First-principles data

At the DFT (r2SCAN) level, CuAuNb2S4 (P-3m1) shows an elastic modulus c11 of 163 GPa, an elastic modulus c12 of 45.0 GPa, an elastic modulus c13 of 73.9 GPa, an elastic modulus c33 of 396 GPa, an elastic modulus c44 of 16.9 GPa and an elastic modulus c14 of 0.3 GPa.